gold(I) sulfate, sheet; PBE; average in-plane Young's modulus of the sheet: 28.48 N/m
boron nitride, sheet; RPBE; average in-plane Young's modulus of the sheet: 270.8 N/m
platinum disulfide, sheet; PBE; average in-plane Young's modulus of the sheet: 79.71 N/m
antimony trisulfide, sheet; PBE+D4; average in-plane Young's modulus of the sheet: 74.21 N/m
lead selenide, sheet; optB88-vdW; average in-plane Young's modulus of the sheet: 19.55 N/m
NbSTe, sheet; PET-OMat-S (machine-learned potential); average in-plane Young's modulus of the sheet: 46.74 N/m
aluminum nitride, sheet; PET-MAD-S 1.6+D3(BJ) (machine-learned potential); average in-plane Young's modulus of the sheet: 127.6 N/m
GeBiSbTe4, sheet; PBE; average in-plane Young's modulus of the sheet: 76.14 N/m
ordered W0.5Mo0.5Se2, sheet; MACE-MPA-0+D3(BJ) (machine-learned potential); average in-plane Young's modulus of the sheet: 123.9 N/m
gallium telluride, sheet; CHGNet 0.3.0 (machine-learned potential); average in-plane Young's modulus of the sheet: 14.84 N/m
CdCl2, sheet; r2SCAN; average in-plane Young's modulus of the sheet: 28.26 N/m
germanium selenide, sheet; PBE; average in-plane Young's modulus of the sheet: 31.09 N/m
cupric oxide, sheet; PET-OMat-S (machine-learned potential); average in-plane Young's modulus of the sheet: 77.06 N/m
TiSeTe, sheet; PBEsol; average in-plane Young's modulus of the sheet: 15.84 N/m
SnSSe, sheet; MACE-MPA-0 (machine-learned potential); average in-plane Young's modulus of the sheet: 53.84 N/m
iron oxychloride, sheet; MACE-MPA-0 (machine-learned potential) (remark: not the ground state); average in-plane Young's modulus of the sheet: 117.2 N/m
WSeTe, sheet; r2SCAN; average in-plane Young's modulus of the sheet: 106.6 N/m
GaSe, sheet; PBE; average in-plane Young's modulus of the sheet: 66.23 N/m
ordered InSe0.5S0.5, sheet; PBE; average in-plane Young's modulus of the sheet: 48.74 N/m
Sn2NBr, sheet; PET-OMAD-S (machine-learned potential); average in-plane Young's modulus of the sheet: 64.57 N/m
ZnAl2S4, sheet; SevenNet-l3i5 (machine-learned potential); average in-plane Young's modulus of the sheet: 97.19 N/m
TaSSe, sheet; MACE-MPA-0 (machine-learned potential); average in-plane Young's modulus of the sheet: 69.60 N/m
germanium diiodide, sheet; PBEsol; average in-plane Young's modulus of the sheet: 24.95 N/m
BiSbS3, sheet; PET-OMat-S (machine-learned potential); average in-plane Young's modulus of the sheet: 58.04 N/m
ZrSnSe4, sheet; PET-OMat-S (machine-learned potential); average in-plane Young's modulus of the sheet: 45.97 N/m
ZrTe2, sheet; PET-OMat-S (machine-learned potential); average in-plane Young's modulus of the sheet: 39.21 N/m
MoSe2, sheet; rev-vdW-DF2; average in-plane Young's modulus of the sheet: 106.3 N/m
HfSSe, sheet; MACE-MPA-0 (machine-learned potential); average in-plane Young's modulus of the sheet: 65.01 N/m
AsSbSe2Te, sheet; MACE-MPA-0+D3(BJ) (machine-learned potential); average in-plane Young's modulus of the sheet: 37.80 N/m
bismuth telluride, sheet; PBEsol; average in-plane Young's modulus of the sheet: 51.85 N/m
C, sheet; PBEsol; average in-plane Young's modulus of the sheet: 342.5 N/m
BSb, sheet; PBEsol; average in-plane Young's modulus of the sheet: 89.84 N/m